- InNi2PdSb (space group P3m1), neutral In vacancy (V_In), supercell size: 30 atoms, reference: pure elements: PBEsol formation energy 3.0 eV
- Hf2TiSnS8 (space group P3m1), neutral Sn-on-Hf antisite (site 2 of 2), 36-atom cell, from the pure elements: r2SCAN+D3(BJ) formation energy 4.4 eV
- Al3Mn2Si2 (space group Cm), neutral Al vacancy (V_Al) (site 3 of 3), supercell size: 35 atoms, reference: pure elements: PBEsol formation energy 1.9 eV
- Ca3YAl8 (space group P3m1), neutral Al-on-Ca antisite (next to 12 Al, 1 Ca and 3 Y), 36-atom cell, from the pure elements: r2SCAN-L (remark: doubtful: it includes the strain energy of another functional's geometry) formation energy 1.6 eV
- NiCuYBaO5 (space group P4mm), neutral native O interstitial (O_i), supercell size: 36 atoms, reference: pure elements: LDA (remark: doubtful: it includes the strain energy of another functional's geometry) formation energy -1.0 eV
- Ag2SnGeTe4 (space group Fmm2), neutral Sn vacancy, 32-atom cell, from the pure elements: r2SCAN (remark: doubtful) formation energy 0.9 eV
- AlGaPSb (space group P3m1), neutral Al-on-Ga antisite defect (Al_Ga) (site 3 of 3), supercell size: 48 atoms, reference: pure elements: LDA (remark: doubtful: it includes the strain energy of another functional's geometry) formation energy -0.1 eV
- Y8CTe3S3 (space group R-3m), neutral Te-on-Y antisite (5-fold site), 30-atom cell, from the pure elements: PET-OMAD-S (machine-learned potential) formation energy 2.0 eV